Computed values

SnPtSSe3 (P3m1), neutral Pt vacancy, 24-atom cell
functional: optB88-vdW
electronic DOS in a window of about ±0.4 eV centered on the Fermi energy: 0.230 states/eV per atom

TiRuPtAl (P4mm), (110) face, d_slab = 8.9 Å
functional: r2SCAN+D3(BJ)
workfunction: 4.59 eV

MnHgSe2 (R-3m), (11-20) face, d_slab = 10.0 Å
functional: r2SCAN
magnetic moment per atom: 0.80 μ_B/atom

Ge2C (I4_1/amd), neutral Ge self-interstitial (Ge_i), periodic cell with 30 atoms
functional: r2SCAN+rVV10
electronic DOS in a window of about ±0.4 eV centered on the Fermi energy: 0.131 states/eV per atom